First-principles data

1. ScPtP (space group P21/m): HSE06 hybrid DFT calculated band gap 0.0 eV
2. Ba$_{2}$Pt$_{4}$InGa$_{3}$ (space group P$\bar{4}$m2, no. 115): r2SCAN meta-GGA bulk modulus 91 GPa